Computed values

With r2SCAN, we obtain for strontium gold arsenide (SrAuAs2) [Cmcm, no. 63] a unscreened plasma energy of free electrons of 5.35 eV, a least unscreened plasma energy over polarisations of 2.01 eV, a lowest plasmon of 12.36 eV, a sunlight absorbed by an opaque piece of 46 %, a daylight through a 10 nm film of 50 % and a width of hyperbolic range of 1.20 eV.

Calculations on cesium gold plutonium telluride (CsAuPuTe3) [P2_1/m, no. 11] with r2SCAN+rVV10 yield a volume of 35.0 Å³/atom.

Calculations on calcium yttrium hafnium antimonide (Ca2YHfSb4) [P2/m, no. 10] with r2SCAN+rVV10 yield a field gradient Vzz (Y) of -1.16 ×10²¹ V/m², a field gradient's asymmetry (Y) of 0.81, a field gradient Vzz (Hf) of -3.91 ×10²¹ V/m², a field gradient's asymmetry (Hf) of 0.68, a quadrupole coupling size (Hf) of 319 MHz and a highest NQR line (Hf) of 65.0 MHz.

Calculations on CaGe2P2 [P42mc] with r2SCAN yield a mean Bader basin volume (Ca) of 15.5 Å³, a mean Bader basin volume (Ge) of 18.9 Å³ and a mean Bader basin volume (P) of 29.2 Å³.

With r2SCAN, we obtain for HfZr2Cu [P4/mmm] (remark: metallic, and in good metals electrons carry most of the heat) an electronic thermal conductivity by Wiedemann Franz at 300 K of 18 W/(m K), a bulk over shear modulus of 2.19, a longitudinal sound speed of 4.49 km/s, a transverse sound speed of 2.39 km/s, a mean sound speed of 2.67 km/s, a Debye temperature of 293 K and a minimum lattice thermal conductivity of 0.70 W/(m K).

With r2SCAN, we obtain for Ti8ZnBi2 intermetallic [C2/m, no. 12] a mean Bader charge (Ti) of 0.52 e, a mean Bader charge (Zn) of -1.35 e and a mean Bader charge (Bi) of -1.42 e.

Calculations on LaCoRhGa2 [P21/m] with r2SCAN yield a magnetic moment of 0.00 μB/atom.

Calculations on Sc4Rh2PdCu intermetallic [R-3m, no. 166] with r2SCAN yield a field gradient Vzz (Rh) of -0.68 ×10²¹ V/m², a field gradient's asymmetry (Rh) of 0.00, a field gradient Vzz (Pd) of -0.77 ×10²¹ V/m², a field gradient's asymmetry (Pd) of 0.00, a quadrupole coupling size (Pd) of 12.2 MHz and a highest NQR line (Pd) of 3.67 MHz.

With r2SCAN, we obtain for Ag2(NO3)Br [Pnma] a gap slope with pressure of -74.5 meV/GPa, a calculated gap slope with log volume of 2.91 eV and a hydrostatic bulk modulus of 39.1 GPa.

Calculations on ScNbMo4 intermetallic [F-43m, no. 216] with r2SCAN yield a mean Bader basin volume (Sc) of 10.7 Å³, a mean Bader basin volume (Nb) of 17.5 Å³ and a mean Bader basin volume (Mo) of 19.2 Å³.

With r2SCAN, we obtain for Au4In2Ge [P-1] a mean Bader charge (Au) of -0.51 e, a mean Bader charge (In) of 0.79 e and a mean Bader charge (Ge) of 0.48 e.

Calculations on lanthanum gallium nitride (LaGaN) [Cmcm, no. 63] with r2SCAN yield a volume of 18.3 Å³/atom.